Relaxed structures from a DFT study of Co on Ga's site at the perfect basal screw dislocation in GaN (P63mc)

They can include metastable forms and reference structures, such as a clean host or a free molecule. Learned potentials proposed many of the starting structures, and made any amorphous part.

The defect in the dipole's cell (CoGa287N288, charge +2, net moment 0.1 μB), relaxed in r2SCAN:
576
Lattice="16.6421 -15.5336 1.5917 16.5744 15.5336 -1.592 0 0 12.7345" pbc="T T T"
N 23.275 7.407 -0.702
Ga 10.367 8.084 -0.63
N 12.207 7.451 -0.477
Ga 21.433 8.083 -0.518
N 21.44 10.034 -0.497
Ga 12.212 10.671 -0.491
N 21.419 4.867 -0.399
Ga 12.22 5.501 -0.417
N 17.738 7.458 -0.407
Ga 15.898 8.093 -0.4
N 15.9 10.042 -0.405
Ga 17.739 10.681 -0.399
N 15.904 4.864 -0.311
Ga 17.738 5.511 -0.319
N 17.734 12.631 -0.326
Ga 15.896 13.266 -0.303
N 12.204 2.262 -0.181
Ga 21.385 2.921 -0.223
N 17.722 2.273 -0.126
Ga 15.89 2.916 -0.14
N 15.927 -0.318 0.142
Ga 17.754 0.326 0.122
N 21.442 -0.321 0.22
Ga 12.238 0.316 0.185
N 3.86 2.274 0.206
Ga 29.733 2.916 0.184
N 17.768 -2.903 0.329
Ga 15.929 -2.269 0.304
Ga 23.244 0.343 0.319
N 25.985 2.253 0.339
N 12.244 -2.918 0.392
Ga 21.459 -2.275 0.429
N 10.428 -0.324 0.379
Ga 10.411 -2.27 0.535
N 10.402 -5.504 0.65
N 23.297 -2.897 0.637
Ga 7.604 2.904 0.556
N 7.614 4.853 0.609
Ga 26.049 5.499 0.629
Ga 23.308 -4.854 0.66
N 27.013 -5.496 0.936
Ga 6.7 -4.849 0.936
N 9.432 7.442 0.948
Ga 24.2 8.077 0.877
N 6.69 -2.896 0.963
Ga 24.205 2.903 1.013
N 24.22 4.846 0.981
Ga 9.443 5.49 0.964
Ga 27.023 -2.268 1.054
N 20.502 7.457 1.09
Ga 13.136 8.087 1.123
N 13.138 10.036 1.106
Ga 20.505 10.677 1.111
N 28.853 -2.914 1.197
Ga 4.853 -2.272 1.173
N 27.033 -0.319 1.198
N 9.393 2.246 1.243
N 13.147 4.859 1.199
Ga 20.495 5.513 1.197
N 14.976 7.453 1.193
Ga 18.661 8.096 1.177
N 18.665 10.044 1.184
Ga 14.977 10.676 1.189
Ga 6.642 0.348 1.317
N 18.662 4.87 1.279
Ga 14.982 5.504 1.268
N 14.975 12.625 1.274
Ga 18.658 13.266 1.274
N 4.837 -0.321 1.388
N 32.532 -0.316 1.447
Ga 28.848 0.319 1.402
N 20.46 2.27 1.405
Ga 13.137 2.913 1.401
Ga 18.638 2.922 1.446
Ga 1.147 0.327 1.475
N 14.969 2.27 1.468
N 14.989 -13.262 1.714
Ga 18.678 -12.612 1.748
N 18.681 -0.318 1.74
Ga 14.998 0.321 1.717
N 13.174 -0.322 1.791
Ga 20.502 0.335 1.763
N 28.804 2.264 1.766
Ga 4.792 2.926 1.837
N 18.699 -10.661 1.909
Ga 15.016 -10.029 1.917
N 15.008 -2.908 1.911
Ga 18.689 -2.269 1.914
Ga 26.984 2.914 1.938
N 13.177 -10.673 1.981
Ga 20.535 -10.021 1.997
N 15.007 -8.079 1.991
Ga 18.694 -7.439 2.008
N 18.698 -5.488 2.002
Ga 15.009 -4.858 1.995
N 20.529 -2.903 2.019
Ga 13.169 -2.273 1.958
N 24.292 -0.315 2.03
Ga 9.441 0.315 1.963
N 6.591 2.243 2.023
N 20.535 -8.072 2.095
Ga 13.169 -7.444 2.059
N 13.17 -5.496 2.075
Ga 20.537 -4.857 2.076
N 9.464 -8.089 2.232
N 9.462 -2.908 2.167
Ga 24.249 -2.263 2.236
N 26.995 4.853 2.174
Ga 6.663 5.489 2.192
Ga 24.236 -7.45 2.3
N 24.243 -5.494 2.272
Ga 9.47 -4.86 2.256
N 7.632 -5.503 2.502
Ga 26.081 -4.859 2.516
Ga 7.638 -2.258 2.545
N 23.269 7.44 2.492
N 26.072 -2.906 2.603
N 10.389 4.85 2.596
Ga 23.267 5.49 2.584
Ga 10.367 8.082 2.554
N 12.208 7.45 2.708
Ga 21.431 8.092 2.667
N 21.436 10.042 2.687
Ga 12.213 10.667 2.693
N 3.922 -2.905 2.763
Ga 29.781 -2.273 2.815
N 7.686 -0.313 2.756
Ga 26.055 0.317 2.803
N 23.192 2.235 2.753
Ga 10.379 2.908 2.832
N 21.43 4.873 2.783
Ga 12.221 5.5 2.768
N 17.739 7.457 2.777
Ga 15.899 8.092 2.784
N 15.901 10.041 2.779
Ga 17.74 10.68 2.785
N 15.906 4.864 2.873
Ga 17.74 5.51 2.866
N 17.735 12.63 2.859
Ga 15.897 13.265 2.882
N 2.075 -0.316 3.042
N 29.783 -0.322 2.976
Ga 3.9 0.338 3.029
N 12.206 2.262 3.005
Ga 15.893 2.916 3.046
Ga 21.398 2.925 2.951
Ga 31.61 0.322 3.058
N 17.724 2.273 3.062
N 17.754 -13.259 3.316
Ga 15.923 -12.618 3.322
N 15.926 -0.318 3.327
Ga 17.753 0.327 3.307
N 21.446 -0.321 3.399
Ga 12.239 0.316 3.369
N 3.86 2.274 3.389
Ga 29.747 2.914 3.366
N 15.938 -10.669 3.494
Ga 17.775 -10.025 3.507
N 17.768 -2.903 3.514
Ga 15.928 -2.269 3.487
Ga 23.251 0.345 3.473
N 26.002 2.247 3.524
N 21.465 -10.657 3.59
Ga 12.255 -10.029 3.598
N 17.772 -8.075 3.593
Ga 15.932 -7.442 3.583
N 15.933 -5.491 3.588
Ga 17.772 -4.855 3.585
N 12.245 -2.915 3.576
Ga 21.46 -2.274 3.609
N 10.428 -0.323 3.563
N 12.24 -8.081 3.657
Ga 21.465 -7.443 3.701
N 21.47 -5.489 3.683
Ga 12.244 -4.863 3.673
Ga 10.411 -2.27 3.718
Ga 7.604 2.904 3.74
Ga 10.401 -7.446 3.81
N 10.403 -5.496 3.836
Ga 23.308 -4.851 3.841
N 23.299 -2.894 3.817
N 7.614 4.853 3.793
Ga 26.055 5.498 3.806
N 23.304 -8.09 3.871
N 27.013 -5.499 4.12
Ga 6.699 -4.851 4.118
N 6.691 -2.896 4.146
Ga 9.443 5.491 4.148
N 9.432 7.443 4.133
Ga 24.203 8.09 4.061
Ga 27.025 -2.273 4.233
Ga 24.228 2.909 4.194
N 24.225 4.852 4.161
N 20.502 7.46 4.275
Ga 13.137 8.086 4.307
N 13.138 10.035 4.29
Ga 20.504 10.68 4.295
N 28.855 -2.918 4.38
Ga 4.853 -2.273 4.356
N 27.04 -0.326 4.379
N 9.392 2.245 4.426
N 13.149 4.859 4.384
Ga 20.501 5.514 4.376
N 14.977 7.452 4.377
Ga 18.662 8.096 4.362
N 18.665 10.044 4.369
Ga 14.978 10.674 4.373
Ga 6.642 0.348 4.5
N 18.668 4.87 4.463
Ga 14.985 5.503 4.453
N 14.975 12.624 4.458
Ga 18.658 13.267 4.459
N 4.837 -0.321 4.572
N 32.535 -0.318 4.633
Ga 28.854 0.315 4.582
N 20.476 2.274 4.591
Ga 13.14 2.913 4.587
Ga 18.65 2.922 4.628
Ga 1.148 0.327 4.66
N 14.974 2.271 4.656
N 15.001 -13.263 4.9
Ga 18.678 -12.612 4.931
N 18.686 -0.316 4.922
Ga 15.001 0.322 4.903
Ga 20.508 0.337 4.942
N 28.817 2.261 4.949
N 13.176 -0.321 4.976
Ga 4.792 2.926 5.021
N 18.698 -10.661 5.092
Ga 15.018 -10.029 5.1
N 15.009 -2.907 5.095
Ga 13.171 -2.272 5.142
Ga 18.691 -2.268 5.097
Ga 9.441 0.315 5.147
Ga 27.002 2.914 5.104
N 13.182 -10.674 5.163
Ga 20.535 -10.02 5.181
N 15.009 -8.079 5.175
Ga 13.171 -7.444 5.242
Ga 18.695 -7.438 5.192
N 18.698 -5.487 5.186
Ga 15.01 -4.858 5.179
N 20.531 -2.901 5.202
N 24.295 -0.311 5.213
N 6.59 2.243 5.207
N 20.535 -8.071 5.279
N 13.171 -5.496 5.259
Ga 20.538 -4.855 5.259
N 9.465 -8.088 5.414
Ga 9.471 -4.854 5.441
N 9.463 -2.904 5.351
Ga 24.25 -2.26 5.414
N 27.002 4.853 5.353
Ga 6.663 5.491 5.375
Ga 24.236 -7.448 5.484
N 24.242 -5.491 5.455
N 7.634 -5.492 5.689
Ga 26.081 -4.86 5.698
Ga 7.638 -2.258 5.729
N 23.271 7.446 5.676
Ga 10.366 8.085 5.738
N 26.072 -2.907 5.784
N 10.389 4.85 5.779
Ga 23.272 5.499 5.756
N 3.922 -2.902 5.948
N 7.686 -0.313 5.94
N 12.207 7.451 5.892
Ga 21.432 8.095 5.85
N 21.436 10.044 5.871
Ga 12.212 10.668 5.876
Ga 29.782 -2.275 5.998
Ga 26.059 0.316 5.966
N 23.203 2.238 5.958
Ga 10.379 2.908 6.015
N 21.437 4.878 5.967
Ga 12.22 5.501 5.951
Ga 17.745 5.508 6.05
N 17.741 7.456 5.962
Ga 15.9 8.092 5.969
N 15.901 10.041 5.964
Ga 17.74 10.68 5.969
N 17.735 12.631 6.043
Ga 21.412 2.932 6.136
N 15.911 4.863 6.058
Ga 15.897 13.265 6.066
N 2.076 -0.316 6.227
N 29.783 -0.324 6.161
Ga 3.9 0.338 6.213
Ga 31.611 0.32 6.242
N 12.205 2.262 6.187
Ga 15.904 2.915 6.232
N 17.744 2.274 6.251
N 17.757 -13.259 6.501
Ga 15.927 -12.618 6.508
N 15.933 -0.316 6.512
Ga 17.763 0.327 6.492
Ga 29.75 2.912 6.55
N 21.448 -0.318 6.582
Ga 12.239 0.316 6.553
N 3.861 2.275 6.573
N 15.939 -10.669 6.678
Ga 17.776 -10.024 6.691
N 17.771 -2.9 6.699
Ga 15.931 -2.268 6.671
N 10.428 -0.323 6.747
Ga 23.251 0.348 6.651
N 26.02 2.249 6.697
N 21.464 -10.656 6.774
Ga 12.261 -10.029 6.778
N 12.242 -8.081 6.841
N 17.772 -8.074 6.777
Ga 15.933 -7.441 6.767
N 15.935 -5.49 6.772
Ga 17.773 -4.853 6.769
N 12.245 -2.915 6.76
Ga 21.461 -2.271 6.791
Ga 21.465 -7.44 6.885
N 21.471 -5.484 6.868
Ga 12.245 -4.863 6.857
Ga 10.411 -2.269 6.902
Ga 7.604 2.904 6.923
Ga 10.404 -7.444 6.989
N 10.405 -5.495 7.019
Ga 23.31 -4.847 7.025
N 23.302 -2.885 7.001
N 7.614 4.853 6.976
Ga 26.067 5.504 6.98
N 23.303 -8.088 7.055
Ga 24.205 8.086 7.246
N 27.012 -5.495 7.305
Ga 6.7 -4.848 7.303
N 6.691 -2.894 7.331
N 24.236 4.865 7.336
Ga 9.443 5.492 7.331
N 9.431 7.444 7.316
Ga 27.022 -2.278 7.411
Ga 24.272 2.937 7.351
Ga 4.853 -2.272 7.541
N 20.504 7.459 7.459
Ga 13.136 8.089 7.49
Ga 18.663 8.097 7.545
N 13.137 10.038 7.475
Ga 20.505 10.679 7.48
N 28.852 -2.917 7.564
N 27.033 -0.327 7.552
N 9.392 2.246 7.61
N 13.148 4.859 7.566
N 18.675 4.867 7.649
Ga 14.984 5.504 7.634
Ga 20.505 5.516 7.558
N 14.975 7.453 7.56
N 18.665 10.045 7.553
Ga 14.977 10.676 7.557
N 14.972 12.626 7.642
Ga 18.658 13.267 7.643
Ga 6.642 0.348 7.684
N 4.837 -0.32 7.756
N 32.534 -0.318 7.818
Ga 1.148 0.328 7.845
Ga 28.851 0.31 7.764
N 14.972 2.27 7.834
N 20.522 2.277 7.796
Ga 13.139 2.914 7.768
Ga 18.668 2.92 7.821
N 15.002 -13.265 8.086
Ga 18.678 -12.612 8.116
N 18.699 -0.311 8.11
Ga 15.001 0.322 8.085
Ga 20.525 0.336 8.134
N 28.814 2.256 8.138
N 13.176 -0.321 8.159
Ga 4.792 2.927 8.205
N 13.183 -10.676 8.347
N 18.699 -10.661 8.277
Ga 15.02 -10.03 8.284
N 15.009 -2.907 8.278
Ga 13.171 -2.272 8.325
Ga 18.694 -2.265 8.282
Ga 9.441 0.316 8.331
Ga 27.008 2.912 8.272
Ga 20.535 -10.02 8.364
N 15.009 -8.08 8.359
Ga 13.171 -7.444 8.425
Ga 18.696 -7.437 8.375
N 13.172 -5.496 8.443
N 18.701 -5.485 8.369
Ga 15.01 -4.858 8.363
Ga 20.54 -4.851 8.445
N 20.536 -2.893 8.389
N 24.265 -0.28 8.418
N 6.591 2.243 8.39
N 20.536 -8.07 8.462
N 9.463 -2.906 8.535
N 27.004 4.843 8.532
N 9.469 -8.087 8.596
N 24.243 -5.488 8.638
Ga 9.472 -4.857 8.625
Ga 24.239 -2.253 8.602
Ga 6.663 5.491 8.559
Ga 24.236 -7.446 8.667
N 7.634 -5.496 8.874
Ga 26.079 -4.852 8.883
Ga 7.638 -2.257 8.913
Ga 23.276 5.48 8.933
N 23.274 7.428 8.863
Ga 10.366 8.086 8.921
N 26.065 -2.892 8.967
N 10.389 4.851 8.962
Ga 21.433 8.09 9.035
N 3.922 -2.903 9.133
N 7.686 -0.313 9.124
Ga 26.037 0.292 9.127
Ga 12.22 5.502 9.134
N 12.206 7.452 9.074
N 17.739 7.457 9.143
N 15.9 10.042 9.147
N 21.439 10.039 9.054
Ga 12.209 10.674 9.06
Ga 29.779 -2.272 9.182
N 23.301 2.317 9.223
Ga 10.379 2.909 9.198
N 15.907 4.864 9.24
N 21.44 4.878 9.157
Ga 17.741 5.51 9.23
Ga 15.899 8.093 9.151
Ga 17.74 10.681 9.152
N 17.734 12.631 9.226
Ga 15.896 13.266 9.249
N 29.777 -0.321 9.346
N 2.076 -0.316 9.411
Ga 3.9 0.338 9.396
Ga 31.607 0.321 9.426
N 12.204 2.262 9.369
N 17.73 2.274 9.423
Ga 15.896 2.916 9.409
Ga 21.408 2.948 9.365
N 17.756 -13.259 9.686
Ga 15.926 -12.618 9.694
N 15.931 -0.317 9.693
Ga 12.239 0.316 9.736
Ga 17.759 0.328 9.673
Ga 29.743 2.917 9.74
N 21.472 -0.298 9.779
N 3.861 2.275 9.757
N 15.939 -10.669 9.863
Ga 17.776 -10.024 9.875
N 12.245 -2.917 9.943
N 17.77 -2.901 9.88
Ga 15.93 -2.268 9.854
N 10.428 -0.323 9.93
Ga 23.29 0.325 9.942
N 25.936 2.291 9.882
N 21.465 -10.656 9.957
Ga 12.267 -10.03 9.962
N 12.241 -8.084 10.025
N 17.773 -8.074 9.96
Ga 15.933 -7.441 9.95
N 15.935 -5.491 9.956
Ga 12.244 -4.865 10.041
Ga 17.773 -4.853 9.952
Ga 21.465 -2.266 9.98
Ga 21.465 -7.441 10.068
N 21.471 -5.486 10.051
Ga 10.411 -2.27 10.086
Ga 7.604 2.904 10.106
N 23.304 -8.087 10.238
Ga 10.402 -7.45 10.175
N 10.403 -5.502 10.205
Ga 23.309 -4.848 10.209
N 23.301 -2.887 10.186
N 7.614 4.853 10.16
Ga 26.071 5.475 10.158
Ga 24.202 8.083 10.43
N 27.011 -5.493 10.486
Ga 6.7 -4.849 10.487
N 6.691 -2.896 10.515
N 24.226 4.753 10.516
Ga 9.443 5.492 10.514
N 9.432 7.444 10.499
Ga 27.015 -2.258 10.598
Co 24.274 2.872 10.597
N 20.5 7.46 10.641
N 28.844 -2.906 10.747
Ga 4.853 -2.272 10.725
N 27.013 -0.288 10.734
N 13.147 4.859 10.749
Ga 20.495 5.519 10.748
N 14.975 7.454 10.743
Ga 13.135 8.09 10.673
Ga 18.659 8.097 10.729
N 13.136 10.039 10.655
N 18.665 10.045 10.736
Ga 14.976 10.677 10.74
Ga 20.506 10.676 10.663
N 9.392 2.246 10.793
N 18.664 4.872 10.829
Ga 14.982 5.505 10.817
N 14.971 12.628 10.824
Ga 18.659 13.266 10.826
N 4.837 -0.32 10.94
Ga 6.642 0.349 10.868
Ga 28.841 0.324 10.947
N 32.533 -0.317 11
Ga 1.147 0.327 11.028
N 14.97 2.27 11.016
N 20.463 2.274 10.955
Ga 13.137 2.913 10.951
Ga 18.638 2.924 10.997
N 14.995 -13.263 11.271
Ga 18.679 -12.612 11.3
N 13.175 -0.322 11.342
N 18.687 -0.316 11.29
Ga 15 0.321 11.267
Ga 20.506 0.338 11.317
N 28.776 2.271 11.31
Ga 4.793 2.926 11.388
N 13.181 -10.673 11.534
N 18.699 -10.661 11.46
Ga 15.02 -10.029 11.468
Ga 20.535 -10.021 11.548
N 15.009 -8.079 11.542
Ga 15.01 -4.858 11.546
N 15.008 -2.908 11.461
Ga 13.17 -2.273 11.509
Ga 18.691 -2.268 11.465
Ga 9.441 0.316 11.514
Ga 26.962 2.937 11.508
N 20.535 -8.071 11.645
Ga 13.171 -7.444 11.609
Ga 18.695 -7.438 11.559
N 13.172 -5.497 11.626
N 18.699 -5.486 11.552
Ga 20.538 -4.854 11.627
N 20.532 -2.898 11.568
N 24.289 -0.321 11.61
N 6.591 2.243 11.574
N 9.462 -2.907 11.718
N 26.993 4.865 11.727
Ga 6.663 5.49 11.742
N 9.458 -8.111 11.779
N 24.244 -5.489 11.822
Ga 9.471 -4.857 11.808
Ga 24.248 -2.271 11.796
Ga 24.236 -7.447 11.851
N 7.634 -5.501 12.057
Ga 26.083 -4.855 12.066
Ga 7.638 -2.257 12.096
N 10.389 4.85 12.145
Ga 23.256 5.451 12.143
N 26.075 -2.898 12.152
N 3.922 -2.906 12.316
N 7.686 -0.313 12.308
N 23.172 2.237 12.291
Ga 29.777 -2.268 12.365
Ga 26.048 0.326 12.361
Ga 10.379 2.908 12.382
N 29.773 -0.315 12.523
N 2.076 -0.317 12.594
Ga 3.9 0.338 12.58
Ga 31.605 0.323 12.607
N 17.755 -13.259 12.869
Ga 15.925 -12.617 12.877
N 15.938 -10.668 13.047
N 21.465 -10.657 13.141
Ga 12.259 -10.026 13.149
Ga 17.775 -10.025 13.058
N 17.772 -8.074 13.143
Ga 15.932 -7.442 13.135
N 15.934 -5.491 13.139
Ga 17.772 -4.855 13.136
N 12.239 -8.081 13.207
N 21.469 -5.489 13.234
Ga 12.243 -4.866 13.224
Ga 21.465 -7.443 13.252
N 23.304 -8.089 13.421
Ga 10.398 -7.455 13.36
